First-principles data

Q: What does LDA+U give for infinite-layer CaCuO2?
A: The N(E) within ~0.4 eV of E_F is 0.181 states/eV per atom.

Q: What does mBEEF give for a thin film exposing the (010) face of magnesium copper nickel germanide (Mg2CuNiGe2) (approximately 12 Å in thickness, {001}-oriented in the parent tetragonal frame, cadmium in place of the outermost magnesium)?
A: The WF is 4.3 eV.

Task: estimate the r²SCAN+D3(BJ) result for Sn3SiS4Te4 (P1, No. 1).
Answer: directionally averaged hole effective mass (harmonic mean) 1.487 m₀, median optical excitation energy 4.631 eV and mixing enthalpy with respect to P21/c SiSTe and P21/c SnSTe -0.220 meV/atom

Q: What does r2SCAN give for neutral antisite gallium on the antimony sublattice in gallium antimonide (GaSb) (P42/mnm, No. 136) (32-atom supercell, Ga-rich conditions) (remark: doubtful)?
A: The formation energy E_f is 0.9 eV.